Simulation summary

PET-MAD-S 1.6 (machine-learned potential) run on TlGeGaF6 [P3] finished: formation energy = -2.44 eV/atom
LDA run on Sn2HfSiO8 [Imm2] (remark: doubtful: it includes the strain energy of another functional's geometry) finished: formation energy = -2.64 eV/atom
MS-B86bl run on RuAsO₄ [I4₁md] finished: formation energy = -0.90 eV/atom
r2SCAN+SOC run on Ta3NbAsSb3 [Cm] (remark: doubtful: it includes the strain energy of another functional's geometry) finished: formation energy = -0.19 eV/atom
r2SCAN+rVV10 run on Ru₄S₃OCl₄ [P3m1] (remark: doubtful) finished: formation energy = -0.62 eV/atom
HSE06 run on Al₃Cu₂AgZr₂Sc [Amm2] finished: formation energy = -0.41 eV/atom
TM run on AlZr₂Sc [I4/mmm] finished: formation energy = -0.25 eV/atom
PBEsol run on Sc2S2Se [Immm] finished: formation energy = -1.89 eV/atom
RPA@r2SCAN run on GaSb finished: formation energy = -0.23 eV/atom [measured: formation enthalpy -41.8 kJ/mol, or -0.217 eV/atom (298 K)]
PBEsol+D3(BJ) run on CaSrS₂O₈ [P3̄m1] (remark: doubtful: it includes the strain energy of another functional's geometry) finished: formation energy = -2.33 eV/atom
HSE06 run on SnInHf [Cmcm] finished: formation energy = -0.25 eV/atom
LDA run on GaAgPdBa [R3m] finished: formation energy = -0.47 eV/atom
PBEsol run on GaZnTi₂ [P4/mmm] finished: formation energy = -0.40 eV/atom
PBEsol run on TlAgCs₂Cl₄F₂ [I4/mmm] finished: formation energy = -1.54 eV/atom
PBEsol run on AlInSc₄N₆ [C2/m] finished: formation energy = -1.50 eV/atom
HSE06+D3(BJ) run on As₃PTe₆ [Pm] finished: formation energy = 0.05 eV/atom
PBEsol run on MoVGe₄ [C2/m] finished: formation energy = -0.24 eV/atom
PBEsol run on Sn₄CGe₃ [P3m1] finished: formation energy = 0.43 eV/atom
PET-OMat-S (machine-learned potential) run on AuBa₂P [Fm3̄m] finished: formation energy = -0.88 eV/atom
PET-MAD-S 1.6 (machine-learned potential) run on Au2B [Pnnm] (remark: doubtful: it relaxed to a cell whose proportions differ from the given one's by over 8%) finished: formation energy = 0.47 eV/atom
r²SCAN run on Sn₂Cu₂Ni [P6̄m2] finished: formation energy = -0.06 eV/atom
HSE06 run on PbSi2CGe2 [Imm2] finished: formation energy = 0.49 eV/atom
PBEsol run on Pd₂SrBaP₂ [P3̄m1] finished: formation energy = -1.01 eV/atom
SCAN+rVV10 run on TiZrSe₃S₃ [Pm] finished: formation energy = -1.20 eV/atom